| Compound | Case | Method | Remark | Result |
|---|---|---|---|---|
| pristine Cu(111) | reaction Hf(OtBu)4 → C16H35HfO4* + H* (by C-H scission; Hf(OtBu)4 = tetrakis(tert-butoxo)hafnium) at a full inhibitor layer of acetylacetone (enol) (bound by Hacac → C5H7O2* + ½ H2; 2.7 per nm²), less one molecule per cell,, lateral cell area: 1.48 nm² | rev-vdW-DF2//r²SCAN+rVV10 | not checked against measurements; the inhibitors move aside, over an unknown barrier | TS energy relative to separated reactants 0.73 eV; activation energy Ea referenced to the adsorbed state 1.63 eV; ETS(inhibited) − ETS(uninhibited), each at its best site 0.27 eV; energy change of reaction from isolated reactants to adsorbed products 0.14 eV |
| SiH2 on clean Ru(0001) | coverage 0.99 per nm², reacted: split into SiH (on Ru) and H (on Ru), 1 Si-H bond opened | rev-vdW-DF2 | the same calculation in r2SCAN+rVV10 missed its lab check; other products may be lower | energy change on reactive adsorption of the gas-phase molecule (negative if exothermic) -4.80 eV |
| SiF3I(ads) on the mixed Mo–Si termination of tetragonal MoSi2(110) | - | r²SCAN+rVV10//rev-vdW-DF2 | the same calculation in rev-vdW-DF2 missed its lab check on binding energies | ΔG_ads (harmonic approximation, 200 °C, 10 Pa) 0.40 eV; ΔG_ads (harmonic approximation, 300 °C, 10 Pa) 0.64 eV; ΔG_ads (harmonic approximation, 400 °C, 10 Pa) 0.87 eV |
| solid Ga2(OSiMe3)2Cl4 | hypothetical P21/c molecular crystal with 2 formula units in the primitive cell, packing taken from the Al analog | r²SCAN+rVV10//rev-vdW-DF2 | the same calculation in rev-vdW-DF2 missed its lab check on differences between like compounds; melting and decomposition are ignored | base-10 logarithm of the vapor pressure in Pa at 25 °C -0.4; base-10 logarithm of the vapor pressure in Pa at 75 °C 2.2; base-10 logarithm of the vapor pressure in Pa at 125 °C 4.0; temperature giving 1 Torr saturation vapor pressure over the solid 348 K |